Calculated properties

- Ca3N2H4 (space group #166), temperature: 300, carriers: electrons, doping: 19: AMSET in r²SCAN Seebeck coefficient calculated with AMSET at room temperature and an electron concentration of 10¹⁹ cm⁻³ -399 uV/K
- γ-magnesium orthogermanate, temperature: 300, bands: hse06, carriers: electrons, doping: 19: AMSET (r²SCAN's bands fitted to HSE06's, with spin-orbit coupling) Seebeck coefficient calculated with AMSET at room temperature and an electron concentration of 10¹⁹ cm⁻³ -147 uV/K, n-type PF_max at room temperature calculated with AMSET 3.9 μW/(cm K²), maximum n-type thermoelectric figure of merit at room temperature for an assumed κ_L 0.11
- Y2CBr2 (space group #164): AMSET (r²SCAN's bands fitted to HSE06's, with spin-orbit coupling) Seebeck coefficient calculated with AMSET at room temperature and an electron concentration of 10¹⁹ cm⁻³ -303 uV/K, electrical conductivity at an electron concentration of 10¹⁹ cm⁻³ and 300 K (AMSET) 105 S/cm, intrinsic electron–polar-phonon scattering rate at room temperature 63.2 per ps, fraction of electron scattering due to polar phonons in the pure crystal at room temperature 96 %
- Au3K3P2 (space group #166), temperature: 300, carriers: electrons, doping: 19: AMSET in r²SCAN Seebeck coefficient calculated with AMSET at room temperature and an electron concentration of 10¹⁹ cm⁻³ -327 uV/K
- GaKSbH (space group #31), temperature: 300, bands: hse06, carriers: electrons, doping: 19: AMSET (r²SCAN's bands fitted to HSE06's, with spin-orbit coupling) Seebeck coefficient calculated with AMSET at room temperature and an electron concentration of 10¹⁹ cm⁻³ -201 uV/K